Calculations on Hᵢ in Si₂BC₂P in Cmc2₁, No. 36 with r2SCAN+rVV10, against HSE06's band edges yield a defect donor level below the conduction band edge of 0.83 eV, an acceptor charge transition level referenced to the VBM of 1.61 eV, a distance of the deepest charge transition level from the closer band edge of 0.83 eV and a formation energy of H_i⁺ at the VBM of 1.18 eV.